Calculated properties

When the second transition state of water attack on the SiO₂ model cluster Si(OH)₃-OSi(OH)F₂ in aqueous solution (Si–O cleavage pathway) (3 further explicit waters, in pure water, associative path; at this point: Si-O breaks and H transfer) is calculated with B3LYP-D4/C-PCM, the Si-O distance (bond to the leaving group) is 2.040 Å and the magnitude of the imaginary frequency is 528 cm-1.
When the fifth transition state in the aqueous cleavage of the Si-O bond of SiF3-OSi(OH)3 (a cluster model of SiO2) by NH3 (3 further explicit waters, etchant at 1 mol/L, associative path; at this point: Si-O breaks) is calculated with B3LYP-D4/C-PCM, the Si-O distance (bond to the leaving group) is 2.592 Å and the magnitude of the imaginary frequency is 59 cm-1.